Simulation summary

With HISS, we obtain for the (001) facet of RbSrCl3 (#62) (7.6 Å thin film) a CBM depth below vacuum of 1.69 eV.

With r2SCAN+D3(BJ), we obtain for Bi incorporated on the W sublattice (next to 5 S and 1 Te) in a sheet of W2S3Te (1 in every 12 substituted) (remark: doubtful) a CBM depth below vacuum of 5.36 eV.

With PBEsol+D3, we obtain for the (100) facet of AgHg2AlSe4 (#121) (15.0 Å thin film) a CBM depth below vacuum of 5.12 eV.

Calculations on the (010) facet of Tl2HgSe2 (#55) (11.4 Å thin film) with DFT (r2SCAN) yield a CBM depth below vacuum of 4.05 eV.

With PBEsol+D3(BJ), we obtain for the (11-20) facet of KNaGe2As2 (#156) (3.8 Å thin film) a CBM depth below vacuum of 2.33 eV.

With hybrid DFT (HSE06), we obtain for the (11-20) facet of CdIn4P4Se (#160) (8.4 Å thin film) a CBM depth below vacuum of 3.81 eV.

With rVV10, we obtain for a two-dimensional crystal of ZrSn2S5Se (#8) (1L) a CBM depth below vacuum of 5.80 eV.

With r2SCAN-L, we obtain for a sheet of WSeTe (Pmmn) (2 layers) a CBM depth below vacuum of 3.71 eV.

With r2SCAN+D3(BJ)-ATM, we obtain for the (010) facet of YSeO3F (#11) (7.0 Å thin film) a CBM depth below vacuum of 2.18 eV.

Calculations on the (010) facet of tin(II) oxide (#19) (13.6 Å thin film) with sX-LDA yield a CBM depth below vacuum of 3.70 eV. Measurements on SnO (P4/nmm) find an electron affinity of 3.8 eV (printed film about 4 nm thick, UPS).

Calculations on a sheet of HgI2 with SG4 yield a CBM depth below vacuum of 4.32 eV.

Calculations on the (010) facet of Y2ScN3 (#71) (9.5 Å thin film) with MS-PBEl yield a CBM depth below vacuum of 2.59 eV.

Calculations on the (110) facet of Cd2OS (#122) (5.8 Å thin film) with DFT (PBEsol) yield a CBM depth below vacuum of 4.46 eV.

Calculations on the (001) facet of SnN2 (#205) (7.6 Å thin film) with DFT (r2SCAN) yield a CBM depth below vacuum of 3.87 eV.

Calculations on a two-dimensional crystal of ZrBrCl (#160) (layer count 3) with BEEF-vdW (remark: doubtful) yield a CBM depth below vacuum of 4.38 eV.

Calculations on the (11-20) facet of Sn5STe4 (#166) (8.8 Å thin film) with DFT (r2SCAN) yield a CBM depth below vacuum of 3.87 eV.